Computed values

crystal, symmetry, case, theory, remark, result
orthorhombic titanium monosilicide, #62, Cu at the Ti position, DFT (r2SCAN), -, Bader charge of Cu 0.08 e; magnetic moment of Cu 0 μB; relaxation volume -0.7 Å³; shortest Cu-Si distance 2.41 Å; shortest Cu-Ti distance 3.06 Å
α-alumina, #167, "interstitial Cu atom complexed with Ca at the Al position, charge 0, atom: Cu with 6 O at 2.01 to 2.13 Å and 2 Al at 2.17 to 2.29 Å, part of the defect", DFT (r2SCAN), -, Bader charge of Cu (ground state) 0.54 e
Cu(111) (clean surface), -, "surface Cu atom (bonded to 9 Cu, and to W of the adsorbate; 0.3 Å below the adsorbate-free surface's top heavy atom) beside the adsorbed product of the step WCl5 → WCl4* + Cl*, coverage 1.14 per nm²", r2SCAN on r2SCAN+rVV10 geometries, may be in another magnetic state; the product may have lower forms, "Bader charge of Cu (ground state) -0.24 e; Bader charge of Cu (with the core hole, counting its charge) 0.23 e"